We ran transition-state theory with Eckart tunneling on PBE0-D3(BJ)//ωB97X-D3(BJ) on the gas-phase protolysis TaFI4 + HF → TaF2I3 + HI (remark: the same calculation in ωB97M-V missed its lab check on rates) and found that its log10 of the rate constant in cm³ molecule⁻¹ s⁻¹ (100 °C, high-pressure limit) is -13.8, its log10 of the rate constant in cm³ molecule⁻¹ s⁻¹ (200 °C, high-pressure limit) is -13.6, its log10 of the rate constant in cm³ molecule⁻¹ s⁻¹ (300 °C, high-pressure limit) is -13.4 and its log10 of the rate constant in cm³ molecule⁻¹ s⁻¹ (400 °C, high-pressure limit) is -13.3.
We ran HSE on a near-interface Ga vacancy, SiO2 on the polar faces of GaN (3.9-Å depth in GaN relative to interface 2, (000-1) (N-polar) GaN face adjoining SiO2, bonded to 4 N atoms) (remark: one site in one model; this method missed its lab check) and found that its transition level above valence band of GaN (0/-1) is 1.31 eV, its transition level below conduction band of GaN (0/-1) is 1.90 eV, its transition level above valence band of amorphous SiO2 (0/-1) is 2.37 eV, its transition level below conduction band of amorphous SiO2 (0/-1) is 5.10 eV, its transition level above valence band of GaN (-1/-2) is 1.77 eV and its transition level below conduction band of GaN (-1/-2) is 1.44 eV.
We ran r²SCAN on an H atom (of a hydroxyl; nearest O at 1.002 and 1.65 Å; its O has Ga at 1.98 Å (which has 5 O), In at 2.16 Å (6 O), In at 2.51 Å (7 O)) at interstitial H (charge +1; as a hydroxyl; nearest metals Ga at 2.3 Å, Ga at 2.4 Å, In at 2.5 Å, Ga at 3.0 Å and In at 3.0 Å) in non-crystalline In-Ga oxide of metal composition In:Ga = 1:2 (remark: such values missed their lab check, which had only other elements; a learned potential made the glass) and found that its quadrupole coupling C_Q of ²H is 0.186 MHz and its field-gradient asymmetry η is 0.12.
When an O vacancy near the interface of orthorhombic Hf0.5Zr0.5O2(100) on amorphous Al2O3 (4.2 Å into the amorphous Al2O3 from interface 1, at a site bonded to 3 Al) is calculated with TASK (remark: one site in one model; shallow levels aren't counted; a lower structure may be missing), the stable charge with the Fermi level at the VBM of orthorhombic Hf0.5Zr0.5O2 is 2 e and the stable charge with the Fermi level at the CBM of orthorhombic Hf0.5Zr0.5O2 is 0.00 e.
When diffusion of the pair of substitutional Pd and a vacancy on Ni sites along the Σ3 (112)[1-10] symmetric tilt grain boundary in CsCl-type NiAl is calculated with r²SCAN (remark: not checked against measurements; a path might leave an antisite behind; a lower path may exist), the migration barrier (along [11-1]) is 2.73 eV, the migration barrier in the easiest direction minus the bulk's is -0.19 eV and the migration barrier in the easiest direction minus the bulk's, plus the segregation energy is -0.47 eV.
We ran rev-vdW-DF2 on the reaction Ni(iPr-amd)2* → Ni(iPr-amd)* + iPr-amd* on Ni/Si-terminated NiSi(111) precovered with 3.9 Cl per nm² (1.54 nm² cell, iPr-amd: N,N'-diisopropylacetamidinate) (remark: the saddle has no imaginary mode on a rigid slab; the layer rearranges into a higher form than its reference, and a lower one may exist; the search may have missed a lower arrangement of the layer) and found that its Ni-N distance in the transition state (breaking bond) is 2.13 Å, its net Bader charge on the adsorbate in the transition state is -1.27 e and its zero-point correction to the forward barrier is 0.03 eV.
We ran PBEsol on r2SCAN+rVV10 geometries on an MFM capacitor at V = 0 (film: Pca21 HfO2 (001), both electrodes: Re (0001)) (abrupt-interface single-domain slab with 8 cation planes, film lattice imposed in plane on hcp Re, zero of polarization at cubic fluorite) (remark: the same calculation in HSE06 missed its lab check; the electrode is strained by up to 5.3%) and found that its electron barrier (interface that the polarization points away from) is 1.25 eV, its electron barrier (interface that the polarization points toward) is 2.51 eV, its hole barrier (interface that the polarization points away from) is 3.21 eV and its hole barrier (interface that the polarization points toward) is 1.95 eV.
When Be-doped wurtzite Zn0.67Mg0.33O with Be on 4.17% of cation sites (zero external stress, random alloy modelled by one Zn30Mg16Be2O48 SQS) is calculated with r2SCAN+rVV10, the mean Bader charge of Zn is 1.28 e, the mean Bader charge of Mg is 1.73 e, the mean Bader charge of Be is 1.77 e and the mean Bader charge of O is -1.45 e.
We ran r2SCAN+rVV10 with HSE06 band edges on Cu on Al's site in GaAlSb2 [P-4m2] (an ordered alloy) (remark: a charge may not be stable; this method missed its lab check) and found that its highest stable charge is 0.00 e.
When vacancy-compensated Ti-doped zinc-blende Zn0.67Mg0.33O (Ti on 4.17% and vacancies on 4.17% of cation sites) (zero external stress, random alloy modelled by one Zn28Mg16Ti2O48 SQS) is calculated with LDA (remark: not checked against measurements), the lattice constant a is 4.512 Å.
We ran ωB97M-V//ωB97X-D3(BJ) on Nb(CH3O)5 + SiH3N(CH3)2 → Nb(N(CH3)2)(CH3O)4 + SiH3OCH3 (ligand exchange, gas phase) (remark: not checked against measurements) and found that its transition-state enthalpy at 298 K (relative to the separated reactants, singlet path, step 2 of 2) is -11.7 kJ/mol.
When CH2CCC adsorbed on the Co/Si-terminated CoSi2(110) surface is calculated with r2SCAN+rVV10//rev-vdW-DF2 (remark: the same calculation in rev-vdW-DF2 missed its lab check), the formation energy (against CH4(g) and H2(g)) is 5.91 eV.
When a Cl atom (bonded to Ta; Cl-Ta 2.23 Å) of intact adsorbed TaCl5 on Si(100)-(2×1), with one F on each dimer atom (coverage 0.85 per nm²) is calculated with r2SCAN ΔSCF on r2SCAN+rVV10 geometries (remark: not checked against measurements), the initial-state part of the Cl 2p3/2 shift (relative to Cl bonded to Ta in gaseous TaCl5, a mean over 5 such atoms) is 1.03 eV.
When a tellurium-for-oxygen substitution in monoclinic ZrO2 (charge -1, spin 1/2, on the O site with 3 Zr at a mean 2.09 Å, about C1 symmetry, nucleus: O with 4 Zr at 2.14 to 2.23 Å, 2.14 Å from the atom with the most spin) is calculated with r2SCAN on HSE06 geometries, the quadrupole coupling eQVzz/h of ¹⁷O is -0.96 MHz and the net spin on the atom (in its Voronoi cell) is 0.036 electrons.
We ran HSE06-D3(BJ) on the band of the C-H stretch of CH3 bonded to N (the 2nd highest in wavenumber of 3 such; 2 modes per cell) at the reacting site after the step SiMe3(NMe2) → SiMe3* + NMe2* on uncovered MgO(100) (computational cell 1.4 nm² in area) (remark: not checked against measurements; the product may have lower forms) and found that its infrared intensity (per cell, field normal to the surface) is 140 km/mol.
When B on Si's site with added H near the interface of SiO2 on Si(001) (model 3) (7.7 Å into the Si from interface 1) is calculated with HSE (remark: one site in one model; one charge is only metastable; this method missed its lab check), the transition level above valence band of Si (0/-1) is 1.27 eV.
We ran r²SCAN on an ordered alloy with Re substituting for 1 of 16 Mo atoms in Mo [Im-3m] (Mo15Re (Pm-3m), neutral cell, [100] uniaxial tension with lateral and shear stresses relaxed) and found that its strain energy (at 1% tensile strain) is 2.0 meV/atom, its strain energy (at 2.5% tensile strain) is 12.1 meV/atom, its strain energy (at 5% tensile strain) is 46.0 meV/atom, its strain energy (at 7.5% tensile strain) is 96.4 meV/atom, its strain energy (at 10% tensile strain) is 158.2 meV/atom and its strain energy (at 12.5% tensile strain) is 226.9 meV/atom.
We ran optB86b-vdW on r2SCAN geometries on a ruthenium-for-scandium substitution in ScAl [Pm-3m] (remark: not checked against measurements; may not be converged with the cell's size) and found that its solution energy (against bulk Ru and bulk Sc) is 0.59 eV.
When the dissociation of adsorbed NH3 into adsorbed NH2 and H on the Rh(111) surface precovered with 1.9 MeCp ligands per nm² (slab area 1.57 × 10⁻¹⁴ cm² per cell) is calculated with RPBE//rev-vdW-DF2, the activation barrier from the adsorbed reactant is 1.23 eV, the reverse activation barrier from the separately adsorbed products is 1.07 eV and the energy of the transition state relative to the gas-phase reactant is 1.03 eV.
We ran r²SCAN on an In atom (bonded to 6 O; 2.66 Å from the defect) at an O vacancy holding one H (charge -1; as H on metal; the missing O was bonded to 4 In; nearest metals In at 1.6 Å, In at 2.0 Å, In at 2.3 Å, In at 2.7 Å and In at 3.8 Å) in amorphous multicomponent oxide with In, Ga and Zn cations in a mole ratio of 4:1:1 (remark: not checked against measurements; a learned potential made the glass; it may ionize in a larger cell; metals trap two of the electrons, and in HSE06 such forms are almost never as stable as charge +1; without the cell's charged background, about 0.2 eV higher per unit of positive charge; with the core hole its sign may differ) and found that its initial-state In 1s binding-energy shift (relative to its element's mean in the defect-free film) is -0.13 eV and its initial-state In 1s binding-energy shift (relative to the same atom without the defect) is -0.10 eV.
We ran binary-encounter-Bethe (BEB) theory on Hartree-Fock orbitals with an ωB97M-V threshold on gaseous AlClBr (name: bromochloroaluminium) (remark: this method missed its lab check) and found that its peak total electron-impact ionization cross section is 10.1 Å².
When a primary As recoil in ordered In0.5Ga0.5As (CuAu-type ordered zinc blende, 2 Ga + 2 In nearest neighbours, 144-atom supercell, 0 K, PKA along [-1 0.89 0.53], 12° from the nearest bond, impact parameter 0.5 Å to the Ga atom 2.4 Å ahead along the path, single trajectory at E_PKA = 10.9 eV) is calculated with r2SCAN molecular dynamics, the distance of the struck atom from its site (at 679.79 fs) is 0.25 Å.
We ran GGA-PBEsol on Ir_n (n = 3) on a fluorinated α-Al2O3(0001) slab with 15.3 bridging F per nm² (unreacted adsorbed state) (remark: the same calculation in r2SCAN+rVV10 missed its lab check) and found that its energy of the heaped or upright form less the flat-lying form is -0.21 eV.
When MoS2 [P63/mmc] (2H polytype, in shear on (10-10) along [-12-10], other stresses relaxed) is calculated with r2SCAN+rVV10 (remark: past the first instability in r2SCAN+rVV10), the gap between the layers (at 17.5% shear strain) is 3.082 Å, the gap between the layers (at 21% shear strain) is 3.063 Å and the gap between the layers (at 24.5% shear strain) is 3.015 Å.